According to r2SCAN meta-GGA, the (110) surface of ScIr2Al (space group Fm-3m) has a surface energy of 2.22 J/m2.
According to r2SCAN meta-GGA, a (0001)-oriented surface of Th₈Zn₅Ga₃Si₁₀ (space group P3m1) (remark: on the second side of (0001), next to Ga and Si) has a barrier to splitting gaseous H2 in r2SCAN of 1.37 eV, a transition-state energy for splitting H2 in r2SCAN of 1.37 eV and an energy of H2's fragments side by side in r2SCAN of 0.31 eV.
According to r2SCAN+rVV10, a (101)-oriented surface of LiCuAl₂Se₄ (space group P222₁) (remark: from the mean of two faces 0.9 eV apart; about 0.4 eV more on a face of like energy) has a semilocal electron affinity of 3.13 eV and a semilocal ionisation energy of 5.23 eV.
At the r2SCAN meta-GGA level, K₄Ba₁₀CuNb₁₅O₅₀ (space group P2/m) shows a shear modulus of 49 GPa and a Young's modulus of 123 GPa.
At the r2SCAN+rVV10 level, a (311)-oriented surface of Au₃VTe₄ (space group P-43m) shows a surface energy of 0.48 J/m2.
According to r2SCAN meta-GGA, Na2AlO2 (space group R-3m) has a formation energy of -2.10 eV/atom.
According to RPBE, a (101)-oriented surface of LaNiIn (space group Pnma) (remark: on (101), next to La and Ni) has a barrier to splitting adsorbed N2 in RPBE of 0.71 eV, a transition-state energy for splitting N2 in RPBE of -0.17 eV and an energy of N2's fragments side by side in RPBE of -1.12 eV.
According to r2SCAN meta-GGA, Ba₃PdGe₂ (space group Cmcm) has a bulk modulus of 32 GPa.
At the r2SCAN meta-GGA level, Mg₂Fe₃Ni₉P₇ (space group P-6) shows a density of 6.40 g/cm³, an energy above competing phases of -35 meV/atom, a cohesive energy of 4.52 eV/atom and a states at Fermi level of 0.45 per eV per atom.
According to r2SCAN meta-GGA, HoIrSi (space group Pnma) (remark: 4f levels left out) has a calculated band gap of 0.00 eV.
According to r2SCAN+rVV10, kyanite (Al2SiO5) (space group P-1) has a magnetic moment of 0.00 μB/atom.
At the r2SCAN+rVV10 level, Y₅Rh₂Pt₂ (space group Pnma) shows a magnetic moment of 0.00 μB/atom.
At the r2SCAN meta-GGA level, VWNiPt3 (space group Pmm2) shows a volume of 14.2 Å³/atom.
At the r2SCAN+rVV10, against HSE06's band edges level, the hydrogen interstitial in B₂SeS (space group Cm) shows a defect's deepest level, from the nearer band edge of 1.29 eV, a defect's donor level, below the conduction-band bottom of 1.29 eV, a defect's acceptor level, above the valence-band top of 1.72 eV and a formation energy of interstitial H⁺ at the valence-band top of 1.13 eV.
At the r2SCAN meta-GGA level, K₂Ti₂O₃Se₂ (space group C2/m) shows a depth of the self-trapped hole's level of 1.03 eV and a hole self-trapping energy of 0.32 eV.
According to r2SCAN meta-GGA, a (101)-oriented surface of Li₂Sr₃Al₂ON₄ (space group P2₁/c) has an ionization potential of 2.94 eV.
At the r2SCAN meta-GGA level, CaLaCoCuGe₂N₂ (space group Pmm2) shows a shear modulus of 56 GPa and a Young's modulus of 144 GPa.
According to r2SCAN+U, CaCuF₄ (space group I4/mcm) has a magnetic moment of 0.00 μB/atom.
At the r2SCAN+U+rVV10 level, a (011)-oriented surface of CuSe₂O₇ (space group C2/c) shows a surface energy of 0.41 J/m2.
According to HSE06 hybrid DFT, orthorhombic LaRhO₃ has a calculated least direct gap of 2.15 eV, a calculated band gap with spin-orbit coupling of 2.13 eV, a density of 7.79 g/cm³ and an energy above competing phases of -98 meV/atom. As measured, it has a band gap of 1.35 eV, a band gap of 1.6 eV (perovskite, approximate value) and a density of 7.866 g/cm³ (perovskite, from unit-cell volume).
According to DFT (PBEsol), the (113) surface of Cr16SiB15 (space group Amm2) (no spin) has a surface energy of 3.42 J/m2.
At the r2SCAN+U level, Ti₃V₅O₁₆ (space group Cm) shows a largest atomic moment of 0.85 μB, a magnetisation of 0.22 T and a lead of parallel spins over the best other order of 3 meV per magnetic atom.
At the r2SCAN meta-GGA level, Mn5Fe5Ga2 (space group C2/m) shows a volume of 13.0 Å³/atom.
According to r2SCAN meta-GGA, LaYCoAlO₆ (space group P2₁) has a formation energy of -3.08 eV/atom.